We ran r2SCAN on Cs2Li3GaO4 in Ibam and found that its ratio of bulk to shear moduli (K/G) is 1.85, its vl is 4.35 km/s, its transverse elastic wave velocity vt is 2.44 km/s, its average elastic wave velocity vm is 2.71 km/s, its Debye temperature (ΘD) is 328 K and its minimum lattice thermal conductivity is 0.85 W/m-K.

When Ba4N2ClF in R-3m, rhombohedral is calculated with r²SCAN+rVV10, the nitrogen electric field gradient (Vzz) is 0.72 ×10²¹ V/m², the quadrupole asymmetry parameter for nitrogen is 0.00, the N quadrupolar coupling magnitude is 0.358 MHz, the highest N NQR frequency is 0.269 MHz, the chlorine electric field gradient (Vzz) is 1.42 ×10²¹ V/m² and the quadrupole asymmetry parameter for chlorine is 0.00.